Calculated properties

1. Ca5Ni9P7 (P-6): r²SCAN+rVV10 elastic shear modulus 44 GPa, tensile modulus 113 GPa
2. wurtzite-derived Mg2SbN3 (Cmc21): derived from a search for surface states (r²SCAN) (remark: may differ on a face or cut of like energy) bulk bandgap retention at the surface with a semilocal functional 99 %
3. C14 Laves phase KAg2, compare: elements: DFT (LDA) calculated LDA band gap 0.00 eV
4. Be31CoO32 (#42): r²SCAN0 (remark: the magnetic order is undecided) net magnetization 0.0 μ_B/atom
5. (011)-oriented brownmillerite-type Ca2MnAlO5 surface: DFT-r2SCAN surface energy γ 1.4 J m⁻²
6. dizinc stannate (Zn2SnO4) (#62), (210) slab: DFT-r2SCAN surface energy γ 0.7 J m⁻²
7. IrVO5 (#15): DFT-r2SCAN maximum local magnetic moment 0.29 Bohr magnetons, μ_0M_s 0.00 T, magnitude of the spin polarization at the Fermi level 0.00 %, E(lowest non-FM order) − E(FM) -4 meV per magnetic atom
8. ScSbS3 (#166): r²SCAN+rVV10 mean atomic volume 23 Å^3/atom